First-principles data

[rev-vdW-DF2] EtCp adsorbed on Ir(111): nearest surface Ir distance from adsorbate C = 2.13 angstrom, longest C–C bond in the adsorbed species = 1.52 angstrom